Simulation summary

Within DFT-r2SCAN, tetragonal Y2Pt4SnGe3 (P-4m2, tetragonal) is found to have a per-atom electron population of the occupied Y(4d) states of 2.0, a centroid of the occupied Y 4d PDOS (EF = 0) of -2.73 eV, a per-atom electron population of the occupied Pt(5d) states of 9.0, a centroid of the occupied Pt 5d PDOS (EF = 0) of -3.99 eV, a per-atom electron population of the occupied Sn(5s) states of 1.3 and a centroid of the occupied Sn 5s PDOS (EF = 0) of -8.17 eV.